| compound | symmetry | case | method | average DOS within approximately ±0.4 eV of the Fermi level [states/eV per atom] |
|---|---|---|---|---|
| Cu₅In | No. 189 | cadmium substituting for indium, 1 out of 6 | r2SCAN | 0.256 |
| Au2CuSn4 | C2/m | neutral Sn vacancy (5-fold site), 28-atom cell | r2SCAN+SOC | 0.386 |